- rhombohedral LaAlO3 [R-3c], Ca on Al's site, with the pure elements as reservoirs: r²SCAN with HSE06 band edges (remark: not checked against measurements) formation energy with Fermi level in mid gap 3.83 eV, most stable charge with Fermi level in mid gap -1 e
- Ge4SeS3 [#2], C-for-Se substitution, ordered alloy, elemental reference states for all atomic chemical potentials: r²SCAN+rVV10 with HSE06 band edges (remark: not checked against measurements) formation energy with Fermi level in mid gap 3.10 eV, most stable charge with Fermi level in mid gap -2 e
- Al8SbAs7 [#216], Rh-for-Al substitution, site 16e of an ordered alloy, neighbours 3×As and 1×Sb, ⟨d⟩ = 2.49 Å, all Δμ = 0 (elemental references): r²SCAN with HSE06 band edges (remark: not checked against measurements) formation energy with Fermi level in mid gap 2.12 eV, most stable charge with Fermi level in mid gap 0.00 e
- orthorhombic Ta3N5, Sc-for-Ta substitution, 4c site, 6 nitrogen neighbours, average distance 2.08 Å, chemical potentials fixed at the pure-element values: rev-vdW-DF2 with HSE06 band edges (remark: a lower state may be missing; not checked against measurements) formation energy with Fermi level in mid gap 0.12 eV, most stable charge with Fermi level in mid gap -2 e
- InAl3P4 [#215], Pt-for-Al substitution, ordered alloy, under the most favorable growth conditions for the defect, Δμ_Pt = -1.34 eV and Δμ_Al = -0.98 eV relative to the elemental phases: r²SCAN with HSE06 band edges (remark: not checked against measurements) formation energy with Fermi level in mid gap 2.77 eV
- YAG (Y3Al5O12), Ar interstitial defect, atoms exchanged with reservoirs of the pure elements: r²SCAN with HSE06 band edges (remark: a lower state may be missing; not checked against measurements) formation energy with Fermi level in mid gap 8.48 eV, most stable charge with Fermi level in mid gap 0.00 e
- MgZn7Se8 [#216], Cl interstitial defect, ordered alloy, elemental reference states for all atomic chemical potentials: r²SCAN with HSE06 band edges (remark: a lower state may be missing; not checked against measurements) formation energy with Fermi level in mid gap 1.29 eV, most stable charge with Fermi level in mid gap 1 e
- HfZrO4 [#4], Pd-for-Zr substitution, ordered alloy, elemental reference states for all atomic chemical potentials: rev-vdW-DF2 with HSE06 band edges (remark: not checked against measurements) formation energy with Fermi level in mid gap 9.73 eV, most stable charge with Fermi level in mid gap -2 e
- Zn4SeS3 [#215], K-for-Zn substitution, ordered alloy, elemental reference states for all atomic chemical potentials: DFT-HSE06 (remark: a lower state may be missing; not checked against measurements) formation energy with Fermi level in mid gap 1.75 eV, most stable charge with Fermi level in mid gap -1 e, formation energy with Fermi level at valence band top (charge +1) 2.40 eV, formation energy with Fermi level at valence band top (charge 0) 2.79 eV, formation energy with Fermi level at valence band top (charge -1) 3.27 eV
- cristobalite-like GeSe2 [#122], Sc-for-Ge substitution, atoms exchanged with reservoirs of the pure elements: r²SCAN+rVV10 with HSE06 band edges (remark: not checked against measurements) formation energy with Fermi level in mid gap -2.75 eV, most stable charge with Fermi level in mid gap -1 e
- ferroelectric LiNbO3 [R3c], vanadium (V, which isn't a vacancy) on Nb's site, with the pure elements as reservoirs: r²SCAN with HSE06 band edges (remark: not checked against measurements) formation energy with Fermi level in mid gap 1.68 eV, most stable charge with Fermi level in mid gap 0.00 e
- cubic La2O3 [#206], Hf-for-La substitution, Wyckoff 8a site with 6 O neighbours, mean distance 2.45 Å, chemical potentials set to the elemental phases: r²SCAN with HSE06 band edges (remark: a lower state may be missing; not checked against measurements) formation energy with Fermi level in mid gap -0.79 eV, most stable charge with Fermi level in mid gap 1 e